Relaxed structures from a DFT study of a vacancy of Mo beside O on Te's site in free-standing monolayer 2H-MoTe2

They can include metastable forms and reference structures, such as a clean host or a free molecule. Learned potentials proposed many of the starting structures, and made any amorphous part.

A slab (Mo35OTe71, charge -2, net moment 4 μB), relaxed in r2SCAN+rVV10:
107
Lattice="21.2375 0 0 -10.6187 18.3922 0 0 0 20" pbc="T T F"
Te 0.001 2.16 7.991
Te -1.781 5.175 8.319
Te 1.781 5.175 8.318
Te 3.426 2.042 8.424
Te 7.039 2.038 8.423
Te 10.619 2.044 8.426
Te 14.199 2.038 8.424
Te 17.813 2.042 8.426
Te 5.296 5.098 8.392
Te 8.841 5.091 8.427
Te 12.397 5.091 8.427
Te 15.942 5.098 8.392
Te -3.542 8.199 8.385
Te 0 8.231 8.353
Te 3.543 8.199 8.385
Te 7.073 8.162 8.412
Te 10.619 8.156 8.414
Te 14.165 8.162 8.412
Te -5.303 11.243 8.394
Te 5.303 11.243 8.395
Te 8.838 11.225 8.405
Te 12.4 11.225 8.405
Te -1.769 11.269 8.391
Te 1.77 11.269 8.391
Te -7.061 14.29 8.37
Te -3.54 14.317 8.408
Te 0.001 14.327 8.401
Te 3.541 14.317 8.409
Te 7.062 14.291 8.371
Te 10.619 14.275 8.351
Te -8.909 17.35 8.401
Te -5.328 17.364 8.371
Te -1.778 17.383 8.418
Te 1.779 17.383 8.419
Te 5.329 17.364 8.371
Te 8.91 17.351 8.404
Mo -1.527 3.154 10.083
Mo 1.531 3.154 10.081
Mo 0 6.184 10.121
Mo 10.619 0.004 10.213
Mo 8.831 3.048 10.216
Mo 12.407 3.048 10.216
Mo 5.252 3.077 10.19
Mo 15.986 3.078 10.191
Mo 7.056 6.118 10.203
Mo 10.619 6.119 10.213
Mo 14.182 6.118 10.204
Mo -3.539 6.154 10.169
Mo 3.539 6.154 10.169
Mo -5.302 9.206 10.193
Mo -1.763 9.22 10.173
Mo 1.763 9.22 10.173
Mo 5.302 9.206 10.193
Mo 8.846 9.181 10.201
Mo 12.392 9.182 10.201
Mo -7.061 12.259 10.191
Mo -3.539 12.265 10.192
Mo 0 12.282 10.19
Mo 3.54 12.265 10.193
Mo 7.062 12.259 10.191
Mo 10.619 12.252 10.179
Mo -5.323 15.337 10.188
Mo -1.767 15.333 10.202
Mo 1.767 15.333 10.202
Mo 5.323 15.337 10.189
Mo 8.847 15.256 10.152
Mo 12.391 15.256 10.151
Mo -7.084 18.332 10.177
Mo 7.083 18.332 10.179
Mo -3.572 18.377 10.203
Mo 3.573 18.377 10.204
O 0 2.398 10.99
Te 3.324 2.054 11.89
Te 17.915 2.055 11.891
Te -1.72 5.121 11.945
Te 1.721 5.12 11.945
Te -8.99 17.412 11.869
Te 8.99 17.411 11.871
Te 7.009 2.038 11.987
Te 10.619 2.041 12.007
Te 14.228 2.038 11.988
Te 5.263 5.1 11.987
Te 8.831 5.098 11.998
Te 12.406 5.098 11.998
Te 15.974 5.101 11.988
Te -3.521 8.18 11.973
Te 0 8.183 11.956
Te 3.522 8.179 11.972
Te 7.065 8.168 11.989
Te 10.619 8.168 11.998
Te 14.173 8.168 11.989
Te -5.304 11.244 11.991
Te -1.766 11.249 11.98
Te 1.766 11.249 11.98
Te 5.305 11.244 11.991
Te 8.847 11.241 11.978
Te 12.391 11.241 11.978
Te -7.092 14.317 11.985
Te -3.552 14.314 11.981
Te 0 14.314 11.995
Te 3.552 14.314 11.981
Te 7.092 14.317 11.986
Te 10.619 14.304 11.962
Te -5.354 17.365 12.007
Te -1.787 17.377 11.995
Te 1.787 17.377 11.995
Te 5.354 17.365 12.009

A slab (Mo35OTe71, charge -2, net moment 2 μB), relaxed in r2SCAN+rVV10:
107
Lattice="21.2375 0 0 -10.6187 18.3922 0 0 0 20" pbc="T T F"
Te -0.008 2.276 7.858
Te -8.581 17.19 7.947
Te 3.471 2.104 8.228
Te 1.789 5.224 8.248
Te -6.968 14.178 8.21
Te -5.19 17.338 8.22
Te -1.81 5.171 8.304
Te -0.003 8.235 8.338
Te 10.637 2.048 8.443
Te 7.07 2.052 8.377
Te 5.315 5.118 8.363
Te 8.855 5.105 8.422
Te 15.927 5.081 8.425
Te -3.544 8.181 8.387
Te 3.549 8.213 8.365
Te 7.082 8.176 8.416
Te 10.616 8.168 8.436
Te 14.158 8.154 8.425
Te -5.284 11.198 8.382
Te -1.753 11.247 8.379
Te 5.3 11.246 8.421
Te 8.834 11.248 8.424
Te 12.383 11.232 8.393
Te 1.775 11.264 8.395
Te -3.479 14.28 8.353
Te 0.026 14.313 8.402
Te 3.533 14.315 8.447
Te 7.011 14.305 8.394
Te 10.536 14.344 8.401
Te -1.722 17.376 8.382
Te 1.789 17.379 8.447
Te 14.199 2.031 8.47
Te 17.796 2.014 8.479
Te 12.396 5.092 8.452
Te 5.318 17.358 8.466
Te 8.957 17.443 8.674
Mo 1.581 3.147 9.933
Mo -7.022 18.359 9.895
Mo -8.661 15.252 9.963
Mo -1.5 3.145 10.059
Mo 5.229 3.051 10.112
Mo 0.001 6.17 10.081
Mo 3.534 6.156 10.132
Mo -7.048 12.26 10.149
Mo -5.308 15.311 10.07
Mo -3.542 18.37 10.131
Mo 8.826 3.059 10.204
Mo 12.407 3.055 10.248
Mo 15.981 3.076 10.239
Mo 7.064 6.119 10.195
Mo 10.615 6.123 10.23
Mo 14.172 6.123 10.23
Mo -3.545 6.15 10.181
Mo -5.297 9.188 10.199
Mo -1.764 9.208 10.17
Mo 1.767 9.207 10.165
Mo 5.297 9.19 10.198
Mo 8.84 9.2 10.216
Mo 12.398 9.202 10.209
Mo -3.525 12.252 10.167
Mo -0.003 12.266 10.191
Mo 3.523 12.256 10.217
Mo 7.053 12.271 10.218
Mo 10.631 12.271 10.182
Mo -1.755 15.333 10.175
Mo 1.756 15.327 10.231
Mo -0.005 18.389 10.223
Mo 5.293 15.301 10.262
Mo 8.678 15.274 10.254
Mo 7.041 18.339 10.301
Mo 3.54 18.378 10.261
Te -9.645 17.733 10.5
O 0.009 2.363 10.874
Te 3.278 1.953 11.756
Te -5.428 17.38 11.838
Te 6.978 2.02 11.929
Te 17.948 2.097 11.939
Te -1.701 5.11 11.921
Te 1.729 5.056 11.864
Te 5.247 5.06 11.936
Te 0.005 8.153 11.938
Te -3.569 14.327 11.923
Te -7.058 14.356 11.913
Te 10.709 14.428 11.861
Te 10.594 2.042 12.012
Te 14.215 2.047 12.036
Te 8.818 5.095 12.003
Te 12.395 5.109 12.026
Te 15.97 5.113 12.016
Te -3.515 8.174 11.984
Te 3.515 8.151 11.966
Te 7.062 8.16 11.994
Te 10.62 8.186 12.005
Te 14.17 8.183 12.006
Te -1.774 11.238 11.975
Te 1.75 11.221 11.988
Te 5.293 11.218 12.002
Te -5.302 11.252 11.968
Te 8.867 11.271 11.989
Te 12.411 11.279 11.972
Te -0.028 14.3 11.997
Te 3.506 14.285 12.03
Te -1.818 17.372 11.976
Te 1.747 17.368 12.033
Te 7.019 14.249 12.092
Te 5.281 17.345 12.088
Te 8.781 17.291 12.142

A slab (Mo35OTe71, charge -2), relaxed in HSE06:
107
Lattice="21.0747 0 0 -10.5374 18.2512 0 0 0 20" pbc="T T F"
Te 0.061 2.327 7.914
Te 3.464 2.065 8.344
Te -1.76 5.163 8.333
Te 15.842 5.038 8.428
Te 5.271 5.077 8.432
Te 1.792 5.179 8.358
Te -3.512 8.145 8.438
Te 0.004 8.201 8.387
Te 3.523 8.166 8.418
Te -5.28 11.169 8.447
Te -1.77 11.206 8.438
Te 10.529 14.088 8.414
Te -7.087 14.204 8.437
Te 5.341 17.212 8.424
Te -5.391 17.265 8.436
Te 6.996 2.026 8.467
Te 10.553 2.021 8.468
Te 14.13 2.005 8.465
Te 17.777 1.987 8.534
Te 8.791 5.047 8.461
Te 12.322 5.033 8.482
Te 7.023 8.097 8.472
Te 10.546 8.076 8.467
Te 14.067 8.083 8.458
Te 8.769 11.115 8.477
Te 12.305 11.111 8.477
Te 1.753 11.205 8.451
Te 5.268 11.165 8.454
Te -3.56 14.235 8.473
Te -0.012 14.236 8.452
Te 3.524 14.214 8.471
Te 7.032 14.182 8.464
Te -1.789 17.26 8.46
Te 1.788 17.256 8.494
Te 9.011 17.203 8.575
Te -9.108 17.296 8.57
Mo 1.685 3.097 10.037
Mo -1.373 3.173 10.111
Mo -0.01 6.164 10.138
Mo 3.377 0.096 10.176
Mo 5.19 3.046 10.205
Mo 8.78 3.031 10.249
Mo 15.885 3.047 10.227
Mo -3.506 6.096 10.2
Mo 3.531 6.148 10.198
Mo 7.024 6.054 10.24
Mo 14.104 6.055 10.241
Mo -5.266 9.14 10.234
Mo 5.254 9.139 10.24
Mo -1.741 9.169 10.21
Mo 1.757 9.157 10.21
Mo -7.017 12.176 10.243
Mo -3.533 12.181 10.236
Mo -0.018 12.208 10.234
Mo 3.518 12.18 10.246
Mo 12.194 15.093 10.239
Mo -5.363 15.243 10.23
Mo -1.773 15.239 10.241
Mo 7.1 18.085 10.244
Mo -3.585 18.24 10.232
Mo 10.521 0.01 10.252
Mo 12.339 2.995 10.254
Mo 10.545 6.053 10.254
Mo 8.788 9.087 10.254
Mo 12.31 9.073 10.251
Mo 7.006 12.148 10.255
Mo 10.537 12.114 10.255
Mo 8.852 15.054 10.254
Mo 1.753 15.209 10.251
Mo 5.279 15.226 10.257
Mo 3.61 18.238 10.254
O 0.044 2.343 10.932
Te 17.869 2.031 11.87
Te 1.724 5.068 11.903
Te 9.022 17.217 11.905
Te -9.088 17.327 11.866
Te 6.949 2.029 11.996
Te 10.547 2.022 12.038
Te 14.158 2.017 12.028
Te 3.31 2.082 11.95
Te 8.776 5.047 12.037
Te 12.334 5.038 12.02
Te 15.878 5.042 12.022
Te -1.686 5.097 11.97
Te 5.229 5.062 12
Te -3.486 8.117 11.992
Te 0.005 8.131 11.984
Te 3.491 8.128 12.016
Te 7.007 8.087 12.021
Te 10.548 8.076 12.041
Te 14.084 8.081 12.028
Te 8.769 11.114 12.035
Te 12.316 11.113 12.024
Te -5.27 11.162 12.029
Te -1.766 11.179 12.015
Te 1.741 11.173 12.009
Te 5.256 11.151 12.042
Te -7.078 14.214 12.039
Te -3.57 14.236 11.999
Te -0.021 14.223 12.032
Te 3.518 14.206 12.033
Te 7.032 14.181 12.048
Te -5.439 17.294 11.987
Te -1.808 17.26 12.023
Te 1.786 17.255 12.012
Te 10.542 14.094 12.086
Te 5.349 17.222 12.082

A slab (Mo35OTe71, charge -2, net moment 4 μB), relaxed in HSE06:
107
Lattice="21.0747 0 0 -10.5374 18.2512 0 0 0 20" pbc="T T F"
Te 0 2.353 7.898
Te -1.781 5.208 8.302
Te 1.781 5.209 8.3
Te -6.965 14.152 8.349
Te 6.965 14.152 8.349
Te 3.374 2.01 8.449
Te 6.974 2.011 8.446
Te 10.537 2.025 8.444
Te 14.101 2.011 8.446
Te 8.773 5.044 8.45
Te 12.303 5.044 8.45
Te 5.255 5.06 8.407
Te 15.82 5.06 8.408
Te 7.02 8.093 8.435
Te 14.055 8.093 8.435
Te -3.52 8.155 8.407
Te 0 8.212 8.364
Te 3.52 8.155 8.407
Te 8.768 11.134 8.446
Te 12.307 11.134 8.446
Te -5.265 11.154 8.442
Te -1.755 11.196 8.415
Te 1.755 11.196 8.415
Te 5.265 11.153 8.441
Te -3.505 14.204 8.447
Te 0 14.222 8.429
Te 3.505 14.204 8.447
Te -5.298 17.197 8.39
Te 5.297 17.196 8.39
Te -1.771 17.252 8.45
Te 17.7 2.009 8.45
Te 10.538 8.093 8.457
Te 10.537 14.177 8.511
Te 1.77 17.252 8.45
Te -8.974 17.212 8.592
Te 8.973 17.211 8.592
Mo -1.51 3.212 10.051
Mo 1.511 3.214 10.05
Mo 0.001 6.182 10.113
Mo 10.537 0.011 10.23
Mo 8.76 3.013 10.229
Mo 12.315 3.013 10.229
Mo 5.205 3.058 10.195
Mo 15.869 3.058 10.195
Mo -3.518 6.123 10.178
Mo 3.517 6.122 10.178
Mo 7 6.064 10.218
Mo 10.538 6.056 10.231
Mo 14.074 6.064 10.218
Mo -5.266 9.122 10.216
Mo 5.267 9.122 10.216
Mo 8.76 9.105 10.23
Mo 12.315 9.105 10.23
Mo -1.75 9.167 10.189
Mo 1.75 9.167 10.189
Mo 10.538 12.09 10.231
Mo -7.008 12.18 10.227
Mo -3.502 12.17 10.22
Mo 0 12.194 10.213
Mo 3.502 12.169 10.22
Mo 7.008 12.18 10.227
Mo -8.593 15.068 10.224
Mo 8.592 15.067 10.224
Mo -5.287 15.187 10.224
Mo -1.747 15.22 10.226
Mo 1.746 15.22 10.226
Mo 5.287 15.186 10.224
Mo -7.01 18.156 10.199
Mo -3.569 18.225 10.222
Mo 3.569 18.224 10.222
Mo 7.009 18.156 10.199
O 0 2.41 10.902
Te -8.97 17.225 11.834
Te 8.969 17.224 11.833
Te 3.26 2.052 11.861
Te 17.814 2.051 11.862
Te -1.702 5.114 11.94
Te 1.703 5.114 11.94
Te 10.537 14.183 11.94
Te 6.938 2.02 11.988
Te 10.537 2.026 12.017
Te 14.136 2.02 11.988
Te 8.76 5.046 12.005
Te 12.315 5.046 12.005
Te 5.216 5.056 11.99
Te 15.858 5.056 11.991
Te -3.49 8.12 11.983
Te 0 8.139 11.961
Te 3.49 8.12 11.982
Te 7.005 8.086 12.01
Te 10.538 8.093 12.005
Te 14.07 8.086 12.01
Te -5.256 11.144 12.002
Te 5.256 11.143 12.002
Te 8.764 11.134 12.014
Te 12.311 11.135 12.014
Te -1.747 11.165 12
Te 1.747 11.165 12
Te -3.506 14.2 12.001
Te 0 14.208 12.015
Te 3.506 14.2 12.001
Te -5.319 17.213 12.042
Te 5.319 17.213 12.043
Te -1.778 17.253 12.003
Te 1.778 17.252 12.003
Te -6.962 14.155 12.102
Te 6.962 14.155 12.102

A slab (Mo35OTe71, charge -2), relaxed in HSE06:
107
Lattice="21.0747 0 0 -10.5374 18.2512 0 0 0 20" pbc="T T F"
Te -0.002 2.369 7.913
Te -1.78 5.207 8.346
Te 1.785 5.209 8.34
Te 5.254 5.06 8.443
Te 15.825 5.062 8.445
Te -3.52 8.165 8.447
Te 0 8.218 8.399
Te 3.52 8.163 8.446
Te -5.328 17.218 8.433
Te 5.334 17.216 8.438
Te 3.367 2.019 8.486
Te 6.97 2.014 8.486
Te 10.539 2.024 8.484
Te 14.106 2.015 8.487
Te 17.693 2.012 8.465
Te 8.773 5.042 8.493
Te 12.305 5.043 8.492
Te 7.017 8.091 8.481
Te 10.539 8.081 8.488
Te 14.059 8.093 8.484
Te 8.765 11.115 8.497
Te 12.306 11.122 8.502
Te -5.269 11.165 8.471
Te -1.76 11.209 8.462
Te 1.758 11.208 8.46
Te 5.266 11.16 8.469
Te 10.531 14.1 8.46
Te -7.03 14.181 8.458
Te -3.53 14.218 8.496
Te -0.001 14.235 8.47
Te 3.526 14.215 8.49
Te 7.023 14.17 8.45
Te -1.78 17.259 8.498
Te 1.782 17.257 8.494
Te -9.02 17.231 8.621
Te 9.025 17.22 8.611
Mo -1.528 3.19 10.076
Mo 1.497 3.203 10.087
Mo 0.007 6.185 10.148
Mo 5.199 3.06 10.234
Mo 15.884 3.057 10.232
Mo -3.518 6.132 10.216
Mo 3.522 6.127 10.214
Mo -1.748 9.169 10.228
Mo 1.747 9.171 10.227
Mo -7.059 18.167 10.243
Mo 7.083 18.174 10.233
Mo 10.541 0.015 10.272
Mo 8.76 3.01 10.27
Mo 12.316 3.013 10.27
Mo 6.994 6.058 10.258
Mo 10.539 6.056 10.273
Mo 14.081 6.057 10.259
Mo -5.262 9.141 10.258
Mo 5.263 9.137 10.256
Mo 8.772 9.083 10.273
Mo 12.301 9.085 10.274
Mo 10.529 12.109 10.278
Mo -6.999 12.165 10.273
Mo -3.52 12.175 10.263
Mo 0 12.209 10.253
Mo 3.517 12.174 10.26
Mo 6.998 12.156 10.27
Mo 8.777 15.064 10.269
Mo 12.273 15.054 10.272
Mo -5.305 15.229 10.269
Mo -1.755 15.224 10.268
Mo 1.756 15.223 10.267
Mo 5.305 15.216 10.264
Mo -3.589 18.235 10.264
Mo 3.589 18.232 10.261
O 0.015 2.387 10.92
Te 3.249 2.064 11.906
Te 17.819 2.052 11.913
Te -9.006 17.25 11.905
Te 9.014 17.234 11.898
Te 6.933 2.025 12.03
Te 14.146 2.024 12.026
Te 8.758 5.044 12.044
Te 12.319 5.044 12.046
Te -1.699 5.104 11.961
Te 1.705 5.114 11.968
Te 5.213 5.057 12.032
Te 15.866 5.056 12.031
Te -3.488 8.127 12.023
Te 0.001 8.14 12.001
Te 3.489 8.125 12.02
Te 7 8.083 12.046
Te 14.075 8.085 12.046
Te 12.311 11.12 12.049
Te -1.749 11.175 12.035
Te 1.749 11.175 12.035
Te -3.529 14.213 12.039
Te 3.528 14.211 12.039
Te -1.787 17.259 12.039
Te 1.791 17.257 12.04
Te 10.539 2.026 12.06
Te 10.538 8.08 12.06
Te 5.254 11.148 12.057
Te 8.758 11.114 12.051
Te -5.257 11.152 12.06
Te 10.529 14.106 12.087
Te -7.025 14.183 12.085
Te 0.001 14.221 12.056
Te 7.017 14.173 12.086
Te -5.349 17.237 12.085
Te 5.36 17.236 12.07

A slab (Mo35OTe71, charge +1, net moment 1 μB), relaxed in HSE06:
107
Lattice="21.0747 0 0 -10.5374 18.2512 0 0 0 20" pbc="T T F"
Te -8.482 16.946 7.865
Te 3.6 2.141 8.147
Te -6.94 14.096 8.175
Te 10.463 14.118 8.235
Te -5.129 17.222 8.162
Te 7.083 2.05 8.298
Te 5.279 5.137 8.308
Te 8.801 5.075 8.347
Te 1.732 5.16 8.257
Te 3.511 8.145 8.336
Te 7.022 8.12 8.344
Te 10.535 8.088 8.341
Te 14.059 8.076 8.344
Te -5.237 11.108 8.299
Te 8.74 11.126 8.335
Te 12.292 11.1 8.295
Te -1.742 11.153 8.34
Te -3.462 14.18 8.297
Te 6.94 14.157 8.348
Te -1.711 17.251 8.333
Te 10.581 2.036 8.368
Te 14.11 2.027 8.425
Te 15.835 5.038 8.425
Te -1.765 5.068 8.363
Te 12.321 5.053 8.392
Te -3.511 8.091 8.384
Te -0.01 8.138 8.366
Te 5.242 11.147 8.354
Te 1.753 11.168 8.367
Te 0.023 14.205 8.354
Te 3.505 14.207 8.395
Te 5.266 17.247 8.399
Te 1.78 17.254 8.408
Te 8.733 17.182 8.489
Te 17.746 2.028 8.583
Te 0.732 0.745 9.033
Mo -6.987 18.244 9.807
Mo 12.322 15.111 9.923
Mo 5.283 3.066 10.036
Mo 1.77 3.172 9.988
Mo -7.005 12.15 10.049
Mo -5.283 15.227 10.004
Mo 7.002 0.003 10.07
Mo 8.797 3.045 10.131
Mo 3.49 6.108 10.105
Mo 7.028 6.09 10.123
Mo 10.541 6.081 10.149
Mo 1.763 9.13 10.147
Mo 5.261 9.122 10.143
Mo 8.784 9.113 10.131
Mo 12.299 9.104 10.116
Mo 15.79 9.13 10.132
Mo 6.991 12.143 10.146
Mo 10.541 12.145 10.07
Mo -3.519 12.164 10.102
Mo -0.015 12.181 10.147
Mo 8.758 15.092 10.092
Mo -1.753 15.222 10.117
Mo 10.529 0.02 10.162
Mo 14.067 0.002 10.215
Mo 12.315 3.028 10.186
Mo 15.823 3.055 10.241
Mo -3.483 6.085 10.204
Mo -0.05 6.109 10.165
Mo 14.073 6.092 10.176
Mo -1.759 9.15 10.154
Mo 3.508 12.161 10.164
Mo 1.743 15.21 10.177
Mo 5.253 15.221 10.193
Mo 6.959 18.152 10.278
Mo -1.684 3.339 10.371
O -0.063 2.631 10.649
Te -9.024 17.264 11.442
Te 3.453 1.976 11.701
Te -7.042 14.214 11.792
Te 10.592 14.181 11.829
Te -5.405 17.262 11.771
Te 6.985 2.029 11.869
Te 1.749 5.048 11.908
Te 5.252 5.055 11.872
Te 8.773 5.068 11.925
Te 3.514 8.1 11.929
Te 7.03 8.105 11.923
Te 10.544 8.116 11.924
Te 14.042 8.134 11.94
Te -3.536 8.165 11.942
Te 0.005 8.152 11.944
Te 5.26 11.135 11.949
Te -5.289 11.181 11.892
Te -1.783 11.186 11.93
Te 1.74 11.16 11.939
Te 8.801 11.151 11.9
Te 12.309 11.162 11.859
Te -3.566 14.229 11.85
Te -0.035 14.206 11.943
Te 8.802 17.178 11.9
Te -1.813 17.252 11.903
Te 10.522 2.037 11.956
Te 14.054 2.032 12.006
Te 17.643 2.039 12.014
Te 12.293 5.078 11.951
Te 15.807 5.093 11.992
Te 3.494 14.18 11.963
Te 7.031 14.165 11.951
Te 1.725 17.241 11.967
Te -1.755 5.258 12.135
Te 5.21 17.195 12.061

A slab (Mo35OTe71, net moment 2 μB), relaxed in HSE06:
107
Lattice="21.0747 0 0 -10.5374 18.2512 0 0 0 20" pbc="T T F"
Te 0.01 2.316 7.934
Te -1.772 5.185 8.34
Te 1.779 5.187 8.342
Te 3.396 2.045 8.42
Te 17.706 2.038 8.448
Te 5.26 5.056 8.431
Te 15.822 5.054 8.428
Te -3.519 8.157 8.423
Te 0.002 8.213 8.383
Te 3.525 8.16 8.418
Te -1.764 11.212 8.438
Te 1.765 11.212 8.439
Te 10.537 14.091 8.419
Te -7.053 14.183 8.425
Te 7.051 14.179 8.426
Te -5.372 17.246 8.445
Te 5.37 17.238 8.44
Te 6.977 2.016 8.463
Te 10.541 2.023 8.471
Te 14.11 2.014 8.465
Te 8.778 5.037 8.462
Te 12.307 5.034 8.466
Te 7.022 8.083 8.454
Te 10.54 8.067 8.463
Te 14.058 8.083 8.453
Te 8.773 11.103 8.462
Te 12.305 11.103 8.462
Te -5.28 11.165 8.454
Te 5.282 11.164 8.455
Te -3.545 14.231 8.469
Te 0.001 14.243 8.457
Te 3.546 14.229 8.47
Te -9.032 17.238 8.533
Te 9.033 17.23 8.544
Te -1.786 17.264 8.472
Te 1.791 17.264 8.476
Mo 1.548 3.138 10.065
Mo -1.494 3.151 10.077
Mo 0 6.168 10.132
Mo 5.188 3.036 10.218
Mo 15.891 3.045 10.221
Mo -3.512 6.117 10.194
Mo 3.518 6.124 10.193
Mo 7.011 6.053 10.237
Mo 14.076 6.054 10.238
Mo -5.27 9.13 10.233
Mo 5.272 9.128 10.233
Mo 8.777 9.081 10.247
Mo 12.304 9.08 10.247
Mo -1.752 9.169 10.206
Mo 1.759 9.168 10.206
Mo 10.539 12.103 10.247
Mo -3.527 12.188 10.238
Mo 0 12.208 10.231
Mo 3.529 12.186 10.239
Mo 7.04 12.167 10.247
Mo 14.037 12.17 10.245
Mo 8.826 15.08 10.244
Mo 12.245 15.088 10.242
Mo -5.348 15.222 10.241
Mo -1.771 15.236 10.247
Mo 1.773 15.233 10.248
Mo 5.346 15.218 10.245
Mo -7.172 18.236 10.213
Mo -3.59 18.248 10.245
Mo 3.6 18.242 10.248
Mo 7.155 18.207 10.223
Mo 10.538 0.009 10.255
Mo 8.756 3.019 10.253
Mo 12.327 3.013 10.254
Mo 10.541 6.044 10.251
O 0.011 2.395 10.978
Te 3.261 2.08 11.927
Te 17.831 2.077 11.917
Te -1.696 5.1 11.942
Te 1.705 5.096 11.931
Te 9.043 17.245 11.927
Te -9.042 17.258 11.926
Te 6.939 2.026 12.019
Te 10.54 2.025 12.039
Te 14.146 2.024 12.021
Te 8.765 5.043 12.035
Te 12.319 5.041 12.032
Te 5.219 5.056 12.006
Te 15.863 5.056 12.012
Te -3.49 8.123 12
Te 0.003 8.141 11.979
Te 3.495 8.124 12.004
Te 7.007 8.079 12.027
Te 10.541 8.07 12.035
Te 14.074 8.079 12.028
Te 8.772 11.102 12.034
Te 12.308 11.103 12.033
Te -5.27 11.154 12.025
Te -1.756 11.18 12.013
Te 1.757 11.179 12.012
Te 5.272 11.152 12.026
Te -3.549 14.225 12.016
Te 0 14.226 12.028
Te 3.548 14.221 12.019
Te 5.393 17.25 12.039
Te -5.402 17.262 12.023
Te -1.795 17.261 12.027
Te 1.797 17.261 12.026
Te 10.539 14.09 12.063
Te -7.05 14.188 12.062
Te 7.049 14.182 12.066

A slab (Mo35OTe71, charge -2, net moment 2 μB), relaxed in HSE06:
107
Lattice="21.0747 0 0 -10.5374 18.2512 0 0 0 20" pbc="T T F"
Te -0.001 2.379 7.905
Te -1.782 5.222 8.327
Te 1.781 5.22 8.328
Te 5.249 5.059 8.434
Te 15.827 5.059 8.434
Te -3.522 8.168 8.44
Te 0 8.228 8.389
Te 3.521 8.167 8.439
Te 10.535 14.088 8.432
Te -5.328 17.215 8.421
Te 5.331 17.213 8.422
Te 3.366 2.01 8.476
Te 6.969 2.014 8.477
Te 10.538 2.022 8.475
Te 14.108 2.013 8.477
Te 17.709 2.004 8.476
Te 8.771 5.039 8.484
Te 12.306 5.039 8.485
Te 7.016 8.09 8.475
Te 10.537 8.076 8.477
Te 14.058 8.091 8.475
Te 8.766 11.112 8.491
Te 12.306 11.115 8.493
Te -5.271 11.167 8.46
Te -1.761 11.214 8.453
Te 1.759 11.214 8.453
Te 5.269 11.164 8.459
Te -7.041 14.184 8.462
Te -3.532 14.218 8.486
Te 0 14.238 8.462
Te 3.53 14.217 8.484
Te 7.036 14.177 8.458
Te -1.782 17.258 8.491
Te 1.784 17.258 8.49
Te -9.021 17.231 8.604
Te 9.023 17.221 8.602
Mo -1.511 3.219 10.068
Mo 1.507 3.215 10.07
Mo -0.001 6.196 10.138
Mo 5.197 3.057 10.224
Mo 15.881 3.056 10.224
Mo -3.519 6.131 10.206
Mo 3.52 6.131 10.205
Mo 6.991 6.055 10.249
Mo 14.085 6.055 10.25
Mo -5.265 9.146 10.249
Mo 5.263 9.143 10.249
Mo -1.748 9.176 10.219
Mo 1.747 9.176 10.219
Mo -0.001 12.214 10.246
Mo 7.073 18.146 10.228
Mo -7.067 18.152 10.229
Mo 10.538 0.016 10.264
Mo 8.76 3.008 10.262
Mo 12.316 3.008 10.262
Mo 10.538 6.054 10.264
Mo 8.776 9.078 10.265
Mo 12.298 9.078 10.265
Mo 10.534 12.112 10.268
Mo -7.001 12.158 10.263
Mo -3.524 12.177 10.254
Mo 3.522 12.176 10.254
Mo 7 12.154 10.263
Mo 8.826 15.054 10.261
Mo 12.236 15.056 10.261
Mo -5.304 15.232 10.259
Mo -1.758 15.223 10.26
Mo 1.758 15.222 10.26
Mo 5.303 15.225 10.258
Mo -3.594 18.234 10.255
Mo 3.597 18.233 10.255
O 0.002 2.41 10.918
Te 17.831 2.05 11.885
Te 3.245 2.055 11.887
Te -9.018 17.25 11.888
Te 9.018 17.239 11.889
Te 6.93 2.025 12.02
Te 14.147 2.024 12.02
Te 8.756 5.042 12.035
Te 12.32 5.042 12.035
Te -1.7 5.12 11.961
Te 1.7 5.12 11.959
Te 5.208 5.054 12.022
Te 15.868 5.054 12.023
Te -3.49 8.13 12.01
Te 0 8.149 11.993
Te 3.489 8.129 12.011
Te 6.999 8.082 12.036
Te 14.075 8.083 12.036
Te 8.761 11.111 12.041
Te 12.311 11.113 12.04
Te -1.752 11.18 12.027
Te 1.75 11.179 12.027
Te -3.532 14.213 12.032
Te 0 14.223 12.049
Te 3.531 14.212 12.033
Te -1.791 17.259 12.03
Te 1.792 17.259 12.03
Te 10.538 2.025 12.052
Te 10.537 8.075 12.054
Te -5.26 11.153 12.053
Te 5.257 11.151 12.053
Te 10.535 14.094 12.095
Te -7.038 14.187 12.062
Te 7.033 14.18 12.065
Te -5.352 17.236 12.077
Te 5.355 17.234 12.075
